Relaxed structures from a DFT study of the gas-phase protolysis Ti(CH3)Cl3 + H2O2 → Ti(CH3)(OOH)Cl2 + HCl

They can include metastable forms and fragments. Learned potentials proposed many of the starting structures.

A free molecule (1 C, 2 Cl, 4 H, 2 O and 1 Ti atoms, singlet), relaxed in ωB97X-D3(BJ):
10
pbc="F F F"
Ti 0.609 0.358 0.276
C -1.414 0.224 0.204
H -1.689 -0.842 0.244
H -1.84 0.766 1.063
H -1.769 0.672 -0.738
Cl 1.407 -0.903 1.908
Cl 0.961 2.486 0.648
O 1.333 0.14 -1.409
O 0.803 -1.182 -1.185
H 1.598 -1.719 -1.013

The reactants' complex (1 C, 3 Cl, 5 H, 2 O and 1 Ti atoms, singlet), relaxed in ωB97X-D3(BJ):
12
pbc="F F F"
Ti 0.771 -0.143 0.693
C 0.673 -0.69 -1.255
H -0.373 -0.64 -1.593
H 1.092 -1.696 -1.394
H 1.281 0.056 -1.795
Cl 1.509 1.923 1.069
Cl -0.794 -1.186 1.9
Cl 2.544 -1.299 1.216
O -2.309 0.626 -0.074
H -2.284 -0.08 0.607
O -1.001 1.162 0.045
H -1.109 1.967 0.58
